First-principles data

a-SiO2 slab with 4.1 surface OH per nm², reaction O-H* + MoCl5 → O-MoCl4* + HCl at a full inhibitor layer of bis(dimethylamino)dimethylsilane (bound by SiMe2(NMe2)2 + H* → SiC4H12N* + C2H7N; 2.1 per nm²), less one molecule per cell,, surface cell area 1.45 nm², p = 10 Pa by transition-state theory on r²SCAN+rVV10 (remark: not checked against measurements; one patch of a glass that a learned potential made; the reference layer relaxed to a lower form; the slab has a lower form; with estimated vibrations) -> log10 of the rate constant of desorption of the gaseous product in s⁻¹ (400 °C) 12.8, log10 of the reaction probability per collision (400 °C) -4.8
NH2/NH-terminated amorphous Si3N4 (4.3 NH2/nm², 4.3 NH/nm²), reaction C5HF6O2* + H2 → Hhfac + H* at a full inhibitor layer of hexafluoroacetylacetone (enol) (bound by Hhfac + NH2* → C5HO2F6* + NH3; 1.7 per nm²), surface cell area 1.16 nm², p = 10 Pa by transition-state theory on r²SCAN+rVV10 (remark: this method missed its lab check on layers' densities and losses; its edge-sharing tetrahedra may be unusually reactive; one patch of a glass that a learned potential made; the slab has a lower form) -> log10 of the rate constant of desorption of the gaseous product in s⁻¹ (250 °C) 11.9, log10 of the reaction probability per collision (250 °C) -22.5
a-Al2O3 slab with 7.2 surface OH per nm², reaction C6H15OSi* + H* → C6H16OSi at a full inhibitor layer of butyl(dimethylamino)dimethylsilane (bound by SiMe2(nBu)(NMe2) + H* → SiC6H15* + C2H7N; 2.7 per nm²), 1.11 nm² periodic slab model by transition-state theory on r²SCAN+rVV10 (remark: this method missed its lab check on layers' densities and losses; one patch of a glass that a learned potential made; the slab has a lower form) -> log10 of the rate constant of desorption of the gaseous product in s⁻¹ (250 °C) 8.7